Computed values

Ga₈SbAs₇ in P-4m2, #115, large pair separation / PBE+D3(BJ) (remark: doubtful: it includes the strain energy of another functional's geometry) / energy change ΔE on forming the pair from isolated defects: 0.027 eV
delafossite CuInO₂ / PBEsol / length of lattice vector a: 3.295 Å / cell length c: 17.27 Å [experimental value: a = 3.292, c = 17.388 Å (delafossite)]
In₃Ga₃P₂As₄ in C222, #21 / r²SCAN (remark: doubtful: it includes the strain energy of another functional's geometry) / formation energy per atom: -0.40 eV per atom
Mg8Si3Ge in Pm-3m / PET-MAD-S 1.6 (machine-learned potential) / average volume per atom: 21.2 Å³ per atom
TiSnS₃Se in P3m1, #156, Ta substitutional on Ti, substitution level 1/4 / PBE (remark: doubtful: it includes the strain energy of another functional's geometry) / substitutional energy: 0.82 eV
In₂GaAl₂P₅(010) slab in Cm, #8, 7.9 Å slab / PBEsol / electron affinity (EA): 4.19 eV
Hg₂MnReO₆ in Fm-3m, #225 / PBE (remark: not the ground state) / magnetic moment: 0.40 Bohr magnetons per atom
Zr₂TiSnO₈ in I-4m2, #119 / LDA+U / electron band mass: 0.80 m_0